DFT results

| Crystal | Case | Method | Remark | Result |
|---|---|---|---|---|
| O adatom on the Ir(111) surface with an initial CO areal density of 7.8 nm⁻² | periodic surface cell of 1.03 square nanometres | optB88-vdW//rev-vdW-DF2 | the same calculation in rev-vdW-DF2 missed its lab check on clean surfaces | formation energy referenced to gas-phase H₂O and H₂ 0.65 eV; E_ads − E_ads(clean surface), positive if weaker 0.26 eV |
| W on Ga's site with added H near the interface of amorphous HfO2 on amorphous InGaZnO4 | 1.4 Å into the amorphous InGaZnO4 from interface 1 | DFT-r2SCAN | one site in one model; one charge is only metastable; includes a wider rearrangement of the stack; not checked against measurements | +2/+1 CTL referenced to the VBM of amorphous InGaZnO₄ 3.24 eV |
| cyclo[CHCHCHCHCHCHCHCH] on the Al/Cu-terminated η2-CuAl(001) surface (b < c < a setting) | - | r2SCAN+rVV10//rev-vdW-DF2 | the same calculation in rev-vdW-DF2 missed its lab check | adsorption energy E_ads (negative = bound) -2.72 eV; formation energy referenced to gas-phase CH₄ and H₂ 9.18 eV |
| aqueous [La(C4H5O6)(H2O)7]²⁺ | square antiprismatic, singlet, ligand bound by 1 carboxyl O, protonated at alcohol O ×2 and carboxyl O; ligand, in any protonation state: L-tartrate | ωB97M-V/SMD//B3LYP-D4 with no outer waters | - | La–O(carboxy) WBI 0.32; smallest Wiberg bond order among the La–OH2 bonds 0.25; largest La–O(water) Wiberg bond index 0.27 |